Calculated properties

crystal  system  functional  remark  total ionization cross section at an incident electron energy of 70 eV [Å²]  total ionization cross section at an incident electron energy of 100 eV [Å²]  total ionization cross section at an incident electron energy of 200 eV [Å²]  total ionization cross section at an incident electron energy of 500 eV [Å²]  total ionization cross section at an incident electron energy of 1000 eV [Å²]
gaseous GeCl2(OH2)  name: aquadichlorogermanium  binary-encounter-Bethe (BEB) theory on G0W0 levels//ωB97X-D3(BJ)  not checked against measurements  13.1  12.5  9.62  5.51  3.30
gaseous InCl2(dmae)  name: dichloro(2-dimethylaminoethoxo)indium  binary-encounter-Bethe (BEB) theory on G0W0 levels//ωB97X-D3(BJ)  not checked against measurements  25.5  25.1  20.3  12.1  7.41
gaseous Ge(OH)(OtBu)  name: (tert-butoxo)(hydroxo)germanium  binary-encounter-Bethe (BEB) theory on G0W0 levels//ωB97X-D3(BJ)  not checked against measurements  18.5  18.1  14.5  8.57  5.21
gaseous BMe2(CH2Ph)  name: (benzyl)dimethylborane  binary-encounter-Bethe (BEB) theory on G0W0 levels//ωB97X-D3(BJ)  not checked against measurements  25.7  24.8  19.3  11.2  6.76